formula, symmetry, system, theory, result
intermetallic Zr2PtNi, No. 38, -, r²SCAN, density of states within about 0.2 eV of the Fermi level 0.518 states/eV per atom; mean Fermi velocity 3.910 10⁵ m/s
Pd3SeS5, R3, -, rMGGAC, density of states within about 0.2 eV of the Fermi level 0.249 states/eV per atom
intermetallic Zr3Au5, No. 123, -, MS2, density of states within about 0.2 eV of the Fermi level 0.619 states/eV per atom
palladium platinum silicide (PdPtSi2), No. 99, uniaxially strained by +1% along [100], LDA, density of states within about 0.2 eV of the Fermi level 0.196 states/eV per atom; mean Fermi velocity 7.246 10⁵ m/s